HSE06 predicts that the Ag_Zn-v_Zn associate in wurtzite zinc monoxide (charge +1, spin 1, about C1 symmetry, nucleus: Ag with 4 O at 1.89 to 2.25 Å, part of the defect, 4.67 Å from the atom with the most spin) (remark: transition-metal guests' couplings missed their lab check; the ground state is unsure) has a principal ¹⁰⁷Ag hyperfine value (smallest in size) of 3.20 MHz, a principal ¹⁰⁷Ag hyperfine value (middle in size) of -11.3 MHz, a principal ¹⁰⁷Ag hyperfine value (largest in size) of 16.2 MHz and a core-polarization part of the isotropic ¹⁰⁷Ag hyperfine coupling of 0.20 MHz.